Computed values

r²SCAN+rVV10 and r²SCAN gives sulvanite Cu₃NbTe₄ [P4̄3m] a strongest Raman line of 178 cm-1, a strongest Raman line percent of area of 62, a strongest Raman line efficiency of 13000 ×10⁻⁹ per cm per sr, a total Raman efficiency of 21000 ×10⁻⁹ per cm per sr and a mean electronic permittivity of 9.40.
r2SCAN meta-GGA predicts that monoclinic BeGeAsP [Cc] has a strongest Raman line of 241 cm-1, a strongest Raman line percent of area of 25, a strongest Raman line efficiency of 4500 ×10⁻⁹ per cm per sr, a total Raman efficiency of 18000 ×10⁻⁹ per cm per sr and a mean electronic permittivity of 10.36.
r2SCAN meta-GGA predicts that corundum-type Mg₄Ta₂O₉ has a strongest Raman line of 818 cm-1, a strongest Raman line percent of area of 44, a strongest Raman line efficiency of 120 ×10⁻⁹ per cm per sr, a total Raman efficiency of 270 ×10⁻⁹ per cm per sr and a mean electronic permittivity of 3.59.
r2SCAN meta-GGA predicts that hexagonal NbAu₂ [P6/mmm] has a strongest Raman line of 171 cm-1.
r²SCAN+rVV10 and r²SCAN gives RbB5O6(OH)4·2H2O [Aea2] a strongest Raman line of 3048 cm-1, a strongest Raman line percent of area of 19, a strongest Raman line efficiency of 35 ×10⁻⁹ per cm per sr, a total Raman efficiency of 180 ×10⁻⁹ per cm per sr and a mean electronic permittivity of 2.14.
r2SCAN meta-GGA gives γ-MoC a strongest Raman line of 605 cm-1.
r²SCAN+rVV10 and r²SCAN predicts that tetragonal Ba₄SnS₅ [I4] has a strongest Raman line of 243 cm-1, a strongest Raman line percent of area of 35, a strongest Raman line efficiency of 500 ×10⁻⁹ per cm per sr, a total Raman efficiency of 1400 ×10⁻⁹ per cm per sr and a mean electronic permittivity of 5.29.
r2SCAN meta-GGA predicts that BaAg2SnS4 [I222] has a strongest Raman line of 330 cm-1, a strongest Raman line percent of area of 47, a strongest Raman line efficiency of 3700 ×10⁻⁹ per cm per sr, a total Raman efficiency of 8000 ×10⁻⁹ per cm per sr and a mean electronic permittivity of 5.96.